Simulation summary

* CaNiSi [P21/c, monoclinic]: r2SCAN per-atom electron population of the occupied Ni(3d) states 9.0, band center ε_3d − E_F of occupied Ni states -2.21 eV, per-atom electron population of the occupied Si(3p) states 3.5, band center ε_3p − E_F of occupied Si states -2.84 eV
* Ca4Cu3Ag [Pmm2, orthorhombic]: r2SCAN Im ε_inter at ħω = 3 eV 4.0, Im ε_inter at ħω = 5 eV 2.6
* NiGaSn [F-43m]: r2SCAN formation energy per atom -0.24 eV per atom
* MoRh6Zn5 [Cmmm, orthorhombic]: r2SCAN g(E_F) 0.35 per eV per atom